formula & space group & theory & remark & ΔH$_{mix}$ relative to CsHgBrI$_2$ (P21/m) and CsHgBrCl$_2$ (P21/m) [meV per atom] \\
\hline
monoclinic Cs$_2$Hg$_2$Br$_2$ICl$_3$ & #6 & HSE12 & doubtful: it includes the strain energy of another functional's geometry & 3.340 \\
monoclinic CsHgBrICl & #11 & HSE12 & doubtful: it includes the strain energy of another functional's geometry & 0.432 \\